Crystal  Symmetry  Case  Functional  Remark  Result
CrFeCoZn  #216  -  DFT-LDA  doubtful: the cells may be in different spin or electronic states, so their differences needn't come from the stated change  magnetic moment 0.67 μ_B/atom
Ag<sub>5</sub>LiF<sub>6</sub>  #164  ε<sub>biax</sub> = -3% in the (0001) plane  GGA-PBE  -  cell volume per atom 13.3 Å^3/atom
InAlB<sub>2</sub>N<sub>4</sub>  #156  in the GaAlB<sub>2</sub>N<sub>4</sub> lattice  GGA-PBEsol  doubtful: the gap is so narrow that the bands may be crossed or inverted  calculated min. direct gap 0.065 eV
layered hexagonal ScN  -  initial structure: wurtzite  GGA-PBEsol  -  E − E(P63/mmc) 0.28 meV/atom
IrPd<sub>2</sub>NiSi<sub>4</sub>  #6  -  revPBE  -  DOS within ~0.2 eV of E<sub>F</sub> 0.229 states/eV per atom
TaNbCN  #8  -  GGA-PBEsol  -  density of states at the Fermi level 0.521 states/eV per atom; average band velocity magnitude at E<sub>F</sub> 3.589 10⁵ m/s
Sc4GeO8  C2/m  -  DFT-LDA  doubtful  directionally averaged hole effective mass (harmonic mean) 6.482 mₑ
cubic CsCdBr<sub>3</sub>  -  in the CsGeBr<sub>3</sub> lattice  r²SCAN  doubtful  directionally averaged hole effective mass (harmonic mean) 1.294 mₑ